{"formula": "2H-tungsten disulfide", "sg": "P63/mmc, No. 194", "case": "C_S defect", "xc": "DD-RSH-CAM", "nearest-neighbour distance dNN of C (neighbour: W), charge 0 [Å]": 2.00, "C dopant offset from the lattice site at q = 0 [Å]": 0.59, "nearest-neighbour distance dNN of C (neighbour: W), charge -1 [Å]": 2.04, "C dopant offset from the lattice site at q = -1 [Å]": 0.51}